## AlBi2Pd3Cl2 in I-4m2, at 2 GPa
r2SCAN+rVV10 results
cell volume per atom: 21.0 Å^3/atom

## Hf2TaNbC4 in C2/m, +1.5% biaxial strain in the (001) plane
r2SCAN results
cell volume per atom: 12.0 Å^3/atom

## Ga2PAs in Cm
r2SCAN results
cell volume per atom: 21.4 Å^3/atom

## PbZnGeS4 in R3m
PBE+D3(BJ) results
cell volume per atom: 23.0 Å^3/atom

## MnRh2Ti in Fm-3m
r2SCAN+rVV10 results
cell volume per atom: 14.2 Å^3/atom

## trigonal MoWS$_3$Se in P3m1, +3% biaxial strain parallel to (0001)
PBE+D3(BJ) results
cell volume per atom: 18.8 Å^3/atom

## Ga6NSb5 in Cm
PET-OMAD-S (machine-learned potential) results
cell volume per atom: 25.1 Å^3/atom

## rhombohedral Ge$_2$Si$_3$ in R3m
GFN1-xTB (tight binding) results
cell volume per atom: 22.9 Å^3/atom